First-principles data

the reaction Rh(C2H4)2(Cp)* + H* → Rh(C2H4)2* + CpH* on Si-terminated MnP-type RhSi(011) (axes b < a < c)
functional: r2SCAN+rVV10//rev-vdW-DF2
remark: this method puts whole depositions too far uphill
reaction energy with each species adsorbed separately: -2.30 eV

clean (0001) surface of ruthenium, reaction Ru(EtCp)2 → C14H17Ru* + H* (by C-H scission; Ru(EtCp)2 = bis(ethylcyclopentadienyl)ruthenium) at a full inhibitor layer of 1,3-dimethylimidazol-2-ylidene (bound by IMe → C5H7N2* + ½ H2; 3.8 per nm²), supercell area of 1.57 nm²
functional: optB88-vdW//r2SCAN+rVV10
remark: not checked against measurements
reaction energy before product desorption, relative to the separated reactants: 2.04 eV